{"formula": "reaction Pt(CH3)2(CO)2* → Pt(CH3)(CO)2* + CH3* on Si-terminated PtSi(011) (axes b < a < c) precovered with 3.8 N(CH3)2 per nm²", "case": "1.58 nm² cell", "xc": "harmonic transition-state theory on RPBE//rev-vdW-DF2", "remark": "may be too fast, as any rise to the separated fragments isn't counted; the reactant is unbound in this method, so this means little", "base-10 logarithm of the forward reaction rate constant in s⁻¹ at 200 °C": 8.1, "base-10 logarithm of the forward reaction rate constant in s⁻¹ at 300 °C": 9.0, "base-10 logarithm of the forward reaction rate constant in s⁻¹ at 400 °C": 9.6}
{"formula": "pseudomorphic Al0.25Ga0.75N/GaN(0001)", "case": "Ga atom (bonded to 3 N at 1.97 to 2.10 Å and 1 Ga at 2.67 Å; 1.8 Å from the defect's centre; 3.9 Å into the GaN from the interface at the N face (000-1) of GaN) at an N vacancy (charge -1; 3.6 Å into the GaN from the interface at the N face (000-1) of GaN) in a stack", "xc": "r2SCAN ΔSCF on HSE06 geometries", "remark": "atoms' shifts narrowly missed their lab check; one small model of the interface; the alloy is an ordered stand-in", "Ga 2p chemical shift relative to the same atom in the absence of the defect [eV]": -0.82}
{"formula": "one-layer-thick 2D WS2", "case": "one impact of a neutral 25 eV Ar atom, incident along the normal, on a line that passes 0.49 Å from S at the top and 1.42 Å from W 1.6 Å below the top, slab at 0 K, depths below the host's highest atom, negative above it", "xc": "r2SCAN molecular dynamics", "remark": "one trajectory, not a mean", "ΔE_pot(t = 51.5 fs) [eV]": 14.53, "ΔE_pot(t = 70.4 fs) [eV]": 9.98, "ΔE_pot(t = 85.4 fs) [eV]": 12.46, "ΔE_pot(t = 99 fs) [eV]": 15.51, "ΔE_pot(t = 112.3 fs) [eV]": 15.99, "ΔE_pot(t = 152.8 fs) [eV]": 11.77}
{"formula": "rhombohedral Bi2Se3", "sg": "R-3m", "case": "B_{Bi} defect", "xc": "HSE06 hybrid DFT", "remark": "a further charge may be stable; this method missed its lab check", "only stable charge state q [e]": 0.00}
{"formula": "reaction Cu(dmap)2* → Cu(CH3N(CH3)CH2C(CH3)O)(dmap)* + H* on Al/Cu-terminated θ-CuAl2(101)", "case": "dmap: 1-dimethylamino-2-propoxide", "xc": "rev-vdW-DF2", "remark": "this method missed its lab check; the barrier may be far too high, as the path may not begin at the reactant's lowest pose; it probably has a faster way to split", "saddle-point energy with respect to the gaseous reactant [eV]": -2.55}
{"formula": "bare (10-10) facet of hexagonal wurtzite ZnO", "case": "surface O atom (bonded to 2 Zn, and to Mo of the adsorbate; level with the adsorbate-free surface's top heavy atom) beside intact adsorbed MoF6, coverage 0.75 per nm²", "xc": "PBEsol ΔSCF on r2SCAN+rVV10 geometries", "remark": "its lab check passed, but had no case like this; at best metastable, as a reacted form is lower; a bond of the surface opens; less sure, as electrons probably drifted into a level that the hole pulls down", "E_B(O 1s) (adsorbate-free surface E_vac = 0, calibrated to one experimental line) [eV]": 536.70, "ΔE_B(O 1s) relative to the substrate line [eV]": 1.09}
{"formula": "antipolar Pbca phase of HfO2 with 12.5% Ti substitution on the cation sublattice", "case": "clamped to the polar phase's (001) plane at -2% biaxial strain, in its own lowest orientation, one quasi-random Hf28Ti4O64 cell", "xc": "r2SCAN+rVV10", "remark": "not checked against measurements", "computed bandgap (counting any defect levels) [eV]": 3.3}
{"formula": "O vacancy with 2 N in place of 2 O beside it near the interface of amorphous HfO2 on monolayer MoS2", "case": "1.1 Å into the amorphous HfO2 from interface 1", "xc": "HISS", "remark": "one site in one model; shallow levels aren't counted; involves a charge at which two N have bonded as N2 or its anion; the defect moves or rebonds away from this site; includes a wider rearrangement of the stack", "most stable charge state for E_F at the valence band maximum of monolayer MoS2 [e]": 6, "stable charge state with the Fermi level at the conduction band minimum of monolayer MoS2 [e]": 0.00}
{"formula": "gas-phase dissociation MnCp(C2H4)(CO)2 → Mn(C2H4)(CO)2 + Cp", "xc": "r2SCAN-D4//ωB97X-D3(BJ)", "remark": "not checked against measurements; the double hybrid and the other functionals disagree", "dissociation energy at 0 K [eV]": 3.75}
{"formula": "gas-phase reaction [In(NMe2)3]2 → 2 In(NMe2)3", "xc": "a collision-limit estimate on r2SCAN-D4//PBE0-D3(BJ)", "remark": "not checked against measurements", "common logarithm of an upper bound on the high-pressure-limit rate constant in s⁻¹ at 200 °C": -1.4, "common logarithm of an upper bound on the high-pressure-limit rate constant in s⁻¹ at 300 °C": 2.2, "common logarithm of an upper bound on the high-pressure-limit rate constant in s⁻¹ at 400 °C": 4.8}
{"formula": "Br-for-Si substitution at one site in the top plane of the Si-terminated C49-TiSi2(021) surface", "case": "axes a < c < b, Br relaxes off the site", "xc": "BEEF-vdW on rescaled rev-vdW-DF2 geometries", "remark": "the same calculation in rev-vdW-DF2 missed its lab check on pure metals; the real surface would probably be partly covered by its own adatoms", "E_sub (Br from HBr(g) − ½H2(g), Si to Si(s)) [eV]": -1.56, "seg. energy (ref. like site at depth 5.4 Å, negative favors this site) [eV]": -4.77}
{"formula": "Pt(111): cyclo[C(O)CH2CH2CCHCH2CH2CH]* → cyclo[C(O)CCH2CH2CHCCH2CH2]* + H*", "xc": "rev-vdW-DF2", "C-H bond length in the transition state (breaking bond) [angstrom]": 1.56, "imaginary frequency of the transition state (magnitude, rigid slab) [cm-1]": 774, "Q_ads^TS (Bader, net) [e]": -0.13, "E_ZPE(TS) − E_ZPE(IS) [eV]": -0.15}
{"formula": "bare Ni(111)", "case": "surface Ni atom (bonded to H and 9 Ni; level with the adsorbate-free surface's top heavy atom; one of 2 alike) beside the adsorbed product of the step SiH4 → SiH3* + H*, coverage 1.20 per nm²", "xc": "RPBE ΔSCF on r2SCAN+rVV10 geometries", "remark": "its lab check passed, but had no case like this; the product may have lower forms; about the mean of a spin-split line", "ΔE_B(Ni 2p3/2) relative to the substrate line [eV]": -0.21}
{"formula": "the gas-phase protolysis SiH(N(CH3)2)3 + PH3 → CH3N(CH3)Si(N(CH3)2)(PH2)N(CH3)CH3 + H2", "xc": "ωB97M-V//ωB97X-D3(BJ)", "Eckart tunneling coefficient of the highest-lying transition state at 100 °C": 3.5, "Eckart tunneling coefficient of the highest-lying transition state at 200 °C": 2, "Eckart tunneling coefficient of the highest-lying transition state at 300 °C": 1.6, "Eckart tunneling coefficient of the highest-lying transition state at 400 °C": 1.4}
{"formula": "amorphous In-Ga-Zn oxide (In:Ga:Zn = 1:1:2)", "case": "O atom (bonded to 1 In, 1 Ga and 1 Zn; 3.62 Å from the defect) at two interstitial H from a split H2 (charge 0; as one H on metal and a hydroxyl; the metals nearest to either H are Zn at 1.6 Å, Zn at 2.5 Å, In at 2.6 Å, In at 2.6 Å and In at 2.8 Å)", "xc": "r2SCAN meta-GGA", "remark": "not checked against measurements; a learned potential made the glass; with the core hole its sign may differ", "initial-state O 1s core-level shift (CLS) from the mean O binding energy in the defect-free film [eV]": -0.01, "defect-induced initial-state shift in the O 1s binding energy of the same atom [eV]": 0.15}
{"formula": "VSi2", "sg": "P6222", "case": "O trapped at a vacancy of Si, O next to 1 Si and 2 V, including the vacancy's formation, O taken from H2O with release of H2, removed Si referred to the pure element", "xc": "PBEsol on rescaled r2SCAN geometries", "remark": "not checked against measurements", "solution energy without ZPE correction [eV]": 3.31, "E_sol incl. r2SCAN ZPE [eV]": 3.09}